Within r2SCAN on HSE06 geometries, a F atom occupying an O lattice site neighboring a Hf atom occupying an Y lattice site in cubic yttrium(III) oxide (charge -2, spin 1, on the Y site with 6 O at a mean 2.28 Å, about C1 symmetry, nucleus: Y with 5 O at 2.26 to 2.34 Å and 1 F at 2.32 Å, 3.69 Å from the atom with the most spin) (remark: hardly checked against measurements for such a metal; the orbital term is left out, and may be large; the isotropic part lacks core polarization) is found to have an A_iso(⁸⁹Y) of -12.3 MHz and a ⁸⁹Y uniaxial hyperfine constant (A∥ − a_iso)/2 of -1.05 MHz.